{"formula": "triclinic Cs4GeO4", "sg": "#2", "xc": "the study of doping limits (r²SCAN, against HSE06's band edges)", "n-type doping limit below the conduction band minimum [eV]": 0.30}